First-principles data

With HSE06-D3(BJ)//r²SCAN+rVV10 with a ωB97M-V cluster correction, we obtain for the etch step (*Si)Si(OH)3 + HF(g) → *SiH + SiF(OH)3(g) (HF breaking the last Si-Si back bond) on (111)-oriented silicon in which every top surface atom carries one H atom (1.15 nm² cell) (remark: r2SCAN+rVV10 missed its lab check on barriers) an intrinsic activation barrier (referenced to the adsorbed reactants) of 1.76 eV, an E(TS) − E(separated reactants) of 1.25 eV and a backward barrier from the surface-bound products of 2.81 eV.
With RPBE//r²SCAN+rVV10, we obtain for the reaction OH* + EtSH → SEt* + H2O (surface group's replacement) on amorphous SiO<sub>2</sub> with a surface OH concentration of 4.1 per nm² (1.45 nm² cell) (remark: not checked against measurements; one patch of a glass that a learned potential made) a transition-state energy relative to the adsorbed state of 1.96 eV, an apparent activation energy (TS relative to the separated reactants) of 1.83 eV and a backward barrier from the adsorbed products of 1.15 eV.